Q: What does r2SCAN meta-GGA give for Na3LuCl6 (No. 146)?
A: The volume is 25.5 Å³/atom.

Task: estimate the rigid-ion Morse (force field) result for ordered Mg0.5Zn0.5O (No. 164).
Answer: volume 9.3 Å³/atom

Q: What does DFT (PBEsol) give for HgBe4S2Te3 (R3m)?
A: The volume is 20.8 Å³/atom.

Task: estimate the HSE06 hybrid DFT result for bismuth oxytelluride (Bi2O2Te) (No. 139).
Answer: volume 20.1 Å³/atom